At the LDA level, TiOF2 (P4/mmm) shows a calculated direct gap Eg,dir of 2.072 eV.